PBEsol gives the (110) surface of Ga2SiS in I-42d (7.8 Å film) an electron affinity (EA) of 4.17 eV. rev-vdW-DF2 gives Sr2MgPd4Si3 in P-4m2, no. 115 an electronic DOS in a window of about ±0.4 eV centered on the Fermi energy of 0.523 states/eV per atom. HSEsol predicts that BaPdAg2In4(10-10) surface in R-3m, no. 166 (4.0 Å film) has an electronic DOS in a window of about ±0.2 eV centered on the Fermi energy of 0.532 states/eV per atom. HSE06 predicts that BaAgInP2 in C2/m, no. 12 has a shortest interatomic contact of 2.524 Å. PBEsol gives a (010) film of Au2Zn2Al (about 14 Å thick (on the ordered crystal's own axes), with Pd for the outermost Au) a calculated band gap E_g of 0.00 eV. PBEsol gives lutetium incorporated on the hafnium sublattice (LuHf) in HfTaSe2Te2 in P2/m, no. 10 (1 in 4) an electronic DOS in a window of about ±0.4 eV centered on the Fermi energy of 0.411 states/eV per atom. r2SCAN gives a neutral missing lead atom (VPb) in AgPbBr3 in Pm, no. 6 (35-atom cell) a maximum atom-resolved spin moment of 0.157 μB. PET-OMAD-S (machine-learned potential) gives a neutral Pd vacancy (10-fold site) in MgPd5Bi in P4/mmm (28-atom cell, from the pure elements) a defect formation enthalpy ΔH_f of 1.19 eV. r2SCAN+SOC gives IrPtGe2(0 1 0) surface in P21/m, no. 11 (5.5 Å film) a WF of 4.79 eV. vdW-DF-cx predicts that InBi (indium bismuthide) in Pmmn, no. 59 has an electronic DOS in a window of about ±0.2 eV centered on the Fermi energy of 0.485 states/eV per atom and an average electron speed at the Fermi level of 9.824 10⁵ m/s. PBEsol predicts that strontium incorporated on the calcium sublattice (SrCa) in CaMnF6 in P312, no. 149 (1 in 6) has a total spin moment per cell of 18 μB and a maximum atom-resolved spin moment of 2.477 μB. HSE06+D3(BJ) gives a sheet of Ti2SbTe2 in R-3m, no. 166 (3 layers) a WF of 4.71 eV.